crystal, symmetry, system, functional, surface formation energy [J m-2]
NpAsTe, P4/nmm, "(100) surface, 4.1 Å film", MACE-MPA-0 (machine-learned potential), 0.56